Simulation summary

formula, space group, system, theory, result
tetragonal Hf₄CuZn, "P4/mcc, #124", "neutral hafnium-on-copper antisite (Hf_Cu), 24-atom cell", r²SCAN, density of states within about 0.4 eV of the Fermi energy 0.931 states/eV per atom
trigonal Sc₂Rh₃Ga, "P3̄m1, #164", "neutral vacancy on the scandium sublattice (V_Sc) (site 1 of 3), 36-atom cell", r²SCAN, density of states within about 0.4 eV of the Fermi energy 0.301 states/eV per atom
rhombohedral Bi₄As₃, "R3̄m, #166", -, HISS, density of states within about 0.4 eV of the Fermi energy 0.446 states/eV per atom
tetragonal FeSi₂, "P4/mmm, #123", "substitutional sodium on the iron site (Na_Fe), 5.56% Na", PBEsol, density of states within about 0.4 eV of the Fermi energy 0.416 states/eV per atom
cubic NbMnFeAl, "F4̄3m, #216", -, r2SCAN+rVV10, density of states within about 0.4 eV of the Fermi energy 0.547 states/eV per atom; spin polarization ratio near the Fermi energy -17.34 %; maximum site-projected spin moment 3.467 μB
rhombohedral V₂NbTa₂C₅, "R3m, #160", "neutral niobium-on-tantalum antisite (Nb_Ta) (site 2 of 2), 40-atom cell", r2SCAN+SOC, density of states within about 0.4 eV of the Fermi energy 0.430 states/eV per atom
trigonal CoCuAl₄, "P3m1, #156", -, r²SCAN, density of states within about 0.4 eV of the Fermi energy 0.398 states/eV per atom; spin polarization ratio near the Fermi energy -22.19 %; maximum site-projected spin moment 1.044 μB
Hf4AuZn3, Pmm2, -, MS0, density of states within about 0.4 eV of the Fermi energy 0.862 states/eV per atom
hexagonal La₅Pb₃Se, "P6₃/mcm, #193", "neutral selenium self-interstitial (Seᵢ), 36-atom cell", r2SCAN+SOC, density of states within about 0.4 eV of the Fermi energy 0.627 states/eV per atom
trigonal NbB₂, "P3̄m1, #164", "substitutional selenium on the boron site (Se_B), 1 in 36", r2SCAN-L, density of states within about 0.4 eV of the Fermi energy 0.400 states/eV per atom
monoclinic Sc₆As₃SeS₂, "C2/m, #12", "neutral vacancy on the scandium sublattice (V_Sc) (next to 3 As and 3 S), 36-atom cell", r2SCAN+SOC, density of states within about 0.4 eV of the Fermi energy 0.316 states/eV per atom
monoclinic Hf₂PtGa₂, "C2/m, #12", "substitutional zirconium on the hafnium site (Zr_Hf) (10-fold site), 1 in 12", r²SCAN, density of states within about 0.4 eV of the Fermi energy 0.571 states/eV per atom
filled skutterudite NdRu₄Sb₁₂, -, "substitutional palladium on the ruthenium site (Pd_Ru), 25% Pd", rMS-RPBEl, density of states within about 0.4 eV of the Fermi energy 0.370 states/eV per atom; spin polarization ratio near the Fermi energy 36.01 %; total spin magnetic moment of the cell 3.775 μB; maximum site-projected spin moment 3.189 μB
Ta3W2Mo4, P-3m1, "Mn substituting for Ta (14-fold site), 1 in 12", HSE06, density of states within about 0.4 eV of the Fermi energy 0.374 states/eV per atom
orthorhombic V₁₅Mn, "Cmmm, #65", "substitutional tungsten on the vanadium site (W_V) (site 1 of 7), 1 in 30", PBEsol, density of states within about 0.4 eV of the Fermi energy 1.433 states/eV per atom
tetragonal TiNbSi₂As₂, "P4mm, #99", "substitutional molybdenum on the titanium site (Mo_Ti), 1 in 4", OFR2, density of states within about 0.4 eV of the Fermi energy 0.287 states/eV per atom
tetragonal Sc₄TiIr₅, "P4/mmm, #123", "substitutional niobium on the titanium site (Nb_Ti), 1 in 4", PBEsol, density of states within about 0.4 eV of the Fermi energy 0.478 states/eV per atom
L12 PdCu₃, "Pm3̄m, #221", "substitutional gold on the palladium site (Au_Pd), 1 in 8", r²SCAN, density of states within about 0.4 eV of the Fermi energy 0.308 states/eV per atom
HfCo2NiSi5, P3m1, -, HSEsol, density of states within about 0.4 eV of the Fermi energy 0.274 states/eV per atom
triclinic CaPdGa₁₁, "P1̄, #2", -, PBEsol, density of states within about 0.4 eV of the Fermi energy 0.357 states/eV per atom
orthorhombic CaPd₂Sb, "Pnma, #62", "substitutional barium on the calcium site (Ba_Ca), 1 in 8", rVV10, density of states within about 0.4 eV of the Fermi energy 0.337 states/eV per atom
rhombohedral Ti₂MoCo₉, "R3m, #160", "neutral vacancy on the cobalt sublattice (V_Co) (site 1 of 3), 36-atom cell", SG4, density of states within about 0.4 eV of the Fermi energy 1.326 states/eV per atom
tetragonal Zr₃Se₂, "I4/mmm, #139", "substitutional carbon on the selenium site (C_Se), 10% C", LDA, density of states within about 0.4 eV of the Fermi energy 0.638 states/eV per atom
BaAg3In4, P4/mmm, "Al substituting for In, 25% Al", HSE06, density of states within about 0.4 eV of the Fermi energy 0.388 states/eV per atom